DFT results

Si(100)-(2×1), with one F on each dimer atom, one impact of a neutral 50 eV Ar atom, incident along the normal, on a line that passes 1.28 Å from F 1.5 Å above the top and 1.26 Å from Si at the top, slab at 0 K; r²SCAN molecular dynamics (remark: not checked against measurements; not converged with the k-mesh; one trajectory, not a mean); number of the slab's bonds left broken (between the atoms that remain, after relaxing) 9; number of new bonds in the slab (between the atoms that remain, after relaxing) 13